| compound | system | functional | remark | thermochemical threshold energy at 0 K [eV] |
|---|---|---|---|---|
| gas-phase dissociative ionization e⁻ + SbCl3(PMe3) → SbCl2(PMe3) + Cl⁺ + 2 e⁻ | - | ωB97M-V//ωB97X-D3(BJ) | not checked against measurements | 16.27 |
| gas-phase dissociative electron attachment e⁻ + SiCl3(hfac) → SiCl2(hfac) + Cl⁻ | hfac: hexafluoroacetylacetonato | PBE0-D3(BJ)//ωB97X-D3(BJ) | not checked against measurements | -1.21 |